Calculated properties

* 4H-SiC in P63mc, Cd on Si's site, 4H polytype, hexagonal (h) Si site, charge +1, 3 unpaired electrons: PBEsol (remark: its small supercell probably lowers the symmetry; from a small supercell, whose images affect the defect strongly) Cd–C interatomic distance (3 closest C neighbours) 2.15 Å, distance between Cd and its 4th closest C neighbour 2.16 Å